{"compound": "Ag2 Au1 Se4 Si1", "space_group": "I4̄2m", "system": "(100) surface plane, t_film = 11.5 Å", "method": "BEEF-vdW", "remark": "doubtful: it includes the strain energy of another functional's geometry", "E_surf [J/m^2]": 0.24}
{"compound": "Ga3 Mg2 Ni1", "space_group": "Cmcm", "system": "(010) surface plane, t_film = 4.2 Å", "method": "DFT-PBEsol", "E_surf [J/m^2]": 1.23}
{"compound": "Cu2 Ga1 Ni3", "space_group": "P3̄m1", "system": "(112̄0) surface plane, t_film = 7.9 Å", "method": "PET-OMat-S (machine-learned potential)", "E_surf [J/m^2]": 1.69}
{"compound": "Ba1 Cu1 Sn1", "space_group": "C2/m", "system": "(010) surface plane, t_film = 8.7 Å", "method": "N12", "remark": "doubtful: it includes the strain energy of another functional's geometry", "E_surf [J/m^2]": 0.75}
{"compound": "As2 Ca1 Co2", "space_group": "P4/nmm", "system": "(100) surface plane, t_film = 8.1 Å", "method": "optPBE-vdW", "remark": "doubtful: it includes the strain energy of another functional's geometry", "E_surf [J/m^2]": 0.95}
{"compound": "Ag1 Rh2 Sn4", "space_group": "R3̄m", "system": "(101̄1) surface plane, t_film = 10.9 Å", "method": "DFT-r2SCAN", "E_surf [J/m^2]": 0.89}
{"compound": "Ba3Sr", "space_group": "C2/m", "system": "(100) surface, 9.2 Å film", "method": "r²SCAN+D3(BJ)+SOC", "remark": "doubtful: it includes the strain energy of another functional's geometry", "E_surf [J/m^2]": 0.36}
{"compound": "La1 O4 V1", "space_group": "I4₁/a", "system": "(001) surface plane, t_film = 8.9 Å", "method": "DFT (LDA)", "remark": "doubtful: it includes the strain energy of another functional's geometry", "E_surf [J/m^2]": 0.83}
{"compound": "CrRh5", "space_group": "P-62m", "system": "(10-10) surface, 8.0 Å film", "method": "optB88-vdW", "remark": "doubtful: it includes the strain energy of another functional's geometry", "E_surf [J/m^2]": 2.88}
{"compound": "As1 Cr1 Rh1", "space_group": "P6̄2m", "system": "(101̄0) surface plane, t_film = 5.5 Å", "method": "DFT-r2SCAN", "remark": "not the ground state", "E_surf [J/m^2]": 1.50}
{"compound": "N5 Nb1 Y4", "space_group": "I4", "system": "(110) surface plane, t_film = 10.6 Å", "method": "r²SCAN+SOC", "remark": "doubtful: it includes the strain energy of another functional's geometry", "E_surf [J/m^2]": 1.83}
{"compound": "ScIn2AlN4", "space_group": "R3m", "system": "(11-20) surface, 4.7 Å film", "method": "r²SCAN+D3(BJ)-ATM", "E_surf [J/m^2]": 2.54}